Simulation summary

Q: What does r²SCAN+SOC give for the (100) surface of IrRh$_{3}$ (I4/mmm) (5.7 Å slab)?
A: The work function is 5.07 eV.

Q: What does HSE06 give for the (110) surface of ScIrCoSn (F-43m) (6.7 Å film) (remark: doubtful: it includes the strain energy of another functional's geometry)?
A: The surface energy is 1.63 J/m2.

Task: estimate the HSE06 result for the (100) surface of ordered In$_{0.6}$Al$_{0.4}$P$_{0.4}$As$_{0.6}$ (Imm2) (6.2 Å slab).
Answer: electron affinity 4.59 eV

Q: What does PBEsol give for Zr$_{2}$Ti$_{2}$CrN$_{5}$ (I4mm) (remark: not the ground state)?
A: The magnetic moment is 0.24 μB/atom.